Calculations on FrCs3I4 (space group Cmmm) with r2SCAN+D3(BJ)-ATM yield a volume of 58.5 Å^3/atom. With CAM-B3LYP, we obtain for rhombohedral potassium gold fluoride KAuF6 (space group R-3m, rhombohedral) (remark: without LO-TO splitting) a highest-frequency Γ mode without LO–TO splitting of 647 1/cm. Calculations on monoclinic strontium calcium platinum silicide Sr2CaPt3Si6 (space group C2/m, monoclinic) with PBEsol yield a lowest zone-center optical phonon frequency (negative if imaginary) of 53.41 1/cm. With r²SCAN, we obtain for tetragonal intermetallic Sc2TaTi3Fe6 (space group I4mm, tetragonal) a formation energy per atom of -0.11 eV/atom. With r²SCAN, we obtain for tetragonal cesium zinc fluoride Cs2ZnF5 (space group P4/mmm, tetragonal) (+2% (001) biaxial strain) an a of 6.555 Å, a unit-cell edge length c of 4.079 Å, a mass per unit volume of 4.038 g/cm^3, an avg. NN distance r_NN of 2.223 Å, a shortest Cs–neighbor distance in the first coordination shell of 3.115 Å and a d_max from Cs to its first coordination shell of 3.278 Å. With LDA, we obtain for tetragonal AsSbOS2 (space group P4/nmm, tetragonal) a mean density of states in a window of roughly ±0.2 eV centred on E_F of 0.040 states/eV per atom. Calculations on cubic intermetallic TiRuCoGa (space group F-43m, cubic) (P = 8 GPa) with SevenNet-0 (machine-learned potential) yield a lowest zone-center optical phonon frequency (negative if imaginary) of 131.5 1/cm. With r²SCAN, we obtain for rhombohedral aluminum rhodium hydride AlRhH6 (space group R-3m, rhombohedral) a volume of 6.7 Å^3/atom. With r²SCAN, we obtain for Pd2LiSn (space group Fm-3m) a mean density of states in a window of roughly ±0.2 eV centred on E_F of 0.375 states/eV per atom and a mean Fermi velocity ⟨v_F⟩ of 9.267 10⁵ m/s. Calculations on trigonal BGa3P3Sb (space group P3m1, trigonal) with PET-MAD-S 1.6 (machine-learned potential) (remark: without LO-TO splitting) yield a highest-frequency Γ mode without LO–TO splitting of 700 1/cm. With PBEsol, we obtain for rhombohedral barium nickel fluoride BaNiF6 (space group R-3, rhombohedral) a static relative permittivity of 11.2. With LDA, we obtain for Rb2NaRhI5Br (space group Cm) a hole effective mass m_h* harmonically averaged over directions of 0.918 m₀, a frequency of the highest optical mode at Γ in the computed cell of 235.3 1/cm and a ΔE_mix vs. P-3m1 Rb2NaRhBr6 and P-3m1 Rb2NaRhI6 of 1.428 meV per atom. With SG4, we obtain for MgIrCuGa (space group F-43m) a mean density of states in a window of roughly ±0.2 eV centred on E_F of 0.372 states/eV per atom, a mean Fermi velocity ⟨v_F⟩ of 7.862 10⁵ m/s, a G_VRH of 33.51 GPa, a Young's modulus E in the Hill approximation of 93.69 GPa, a C11 of 159.0 GPa and a C12 of 149.5 GPa. With AM05, we obtain for trigonal ordered LiBa0.5Ca0.5Sb (space group P-3m1, trigonal) (remark: without LO-TO splitting) a highest-frequency Γ mode without LO–TO splitting of 364 1/cm. Calculations on orthorhombic K2BaCdBiSb (space group I2_12_12_1, orthorhombic) with SevenNet-l3i5 (machine-learned potential) yield a volume of 40.5 Å^3/atom. Calculations on trigonal tin mercury sulfide SnHgS2 (space group P3m1, trigonal) with PBEsol (remark: doubtful: it relaxed to a cell whose proportions differ from the given one's by over 8%) yield a lowest zone-center optical phonon frequency (negative if imaginary) of 18.90 1/cm.